Computed values

Calculations on the (100) surface of IrPt4Pd3 (space group I4/mmm) (9.7 Å film) with r²SCAN+SOC (remark: doubtful: it includes the strain energy of another functional's geometry) yield a surface energy of 2.09 J/m². Calculations on a (100) slab of MgLaGa₂Al (space group I4̄m2) (film 6.5 angstroms in thickness) with MACE-MPA-0 (machine-learned potential) yield a surface energy of 0.98 J/m². Calculations on a (100) slab of LiCl₂ (space group P1̄) (film 17.5 angstroms in thickness) with HSE06 (remark: doubtful: it includes the strain energy of another functional's geometry) yield a surface energy of 0.10 J/m². With PBEsol, we obtain for a (100) slab of CaLaZn (space group I4mm) (film 5.4 angstroms in thickness) a surface energy of 0.91 J/m². Calculations on a (010) slab of Y₂ScAu (space group Imm2) (film 10.2 angstroms in thickness) with LDA (remark: doubtful: it includes the strain energy of another functional's geometry) yield a surface energy of 1.12 J/m². With r²SCAN, we obtain for a (112̄0) slab of RbCeSe₂ (space group R3̄m) (film 4.3 angstroms in thickness) (remark: doubtful: the cell isn't fully relaxed) a surface energy of 0.50 J/m². Calculations on the (11-20) surface of LaNiCu2 (space group R3m) (8.2 Å film) with PET-OMat-S (machine-learned potential) yield a surface energy of 1.22 J/m². With MS-PBEl, we obtain for a (112̄0) slab of LiLuTe₂ (space group R3̄m) (film 10.5 angstroms in thickness) (remark: doubtful: it includes the strain energy of another functional's geometry) a surface energy of 0.56 J/m².